compound	symmetry	theory	result
Zr6VZn5	Cmmm	r2SCAN	formation enthalpy -0.26 eV/atom
Rb2PtS2	Immm	r²SCAN+rVV10	electron effective mass 0.86 m_e
Nd$_{2}$Ti$_{4}$O$_{11}$	#15	r2SCAN	mean Bader charge on neodymium atoms 2.30 e; mean Bader charge on titanium atoms 2.30 e; mean Bader charge on oxygen atoms -1.25 e
ScHBr2	P63/mmc	HSE06	calculated E$_{gap}$ 3.53 eV